First-principles data

cubic strontium titanate, substitutional Ir impurity at the Sr site (Ir_Sr) by hybrid DFT (HSE06) => distance from the Ir atom to its nearest neighbour, O (charge +2) 1.92 Å, displacement of the Ir atom from the lattice site (charge +2) 1.06 Å, distance from the Ir atom to its nearest neighbour, O (charge +1) 1.93 Å, displacement of the Ir atom from the lattice site (charge +1) 1.06 Å, distance from the Ir atom to its nearest neighbour, O (charge -1) 2.06 Å, displacement of the Ir atom from the lattice site (charge -1) 1.64 Å
rhombohedral barium titanate (R3m), substitutional Ir impurity at the Ti site (Ir_Ti) by DFT (r2SCAN) => distance from the Ir atom to its nearest neighbour, O (charge +2) 1.93 Å, displacement of the Ir atom from the lattice site (charge +2) 0.13 Å, distance from the Ir atom to its nearest neighbour, O (charge +1) 1.91 Å, displacement of the Ir atom from the lattice site (charge +1) 0.14 Å, distance from the Ir atom to its nearest neighbour, O (charge 0) 2.00 Å, displacement of the Ir atom from the lattice site (charge 0) 0.12 Å
rhombohedral yttrium oxyfluoride, substitutional Ir impurity at the Y site (Ir_Y) by DFT (r2SCAN) => distance from the Ir atom to its nearest neighbour, O (charge +1) 1.97 Å, displacement of the Ir atom from the lattice site (charge +1) 0.23 Å, distance from the Ir atom to its nearest neighbour, O (charge 0) 1.89 Å, displacement of the Ir atom from the lattice site (charge 0) 1.03 Å, distance from the Ir atom to its nearest neighbour, O (charge -1) 1.98 Å, displacement of the Ir atom from the lattice site (charge -1) 1.08 Å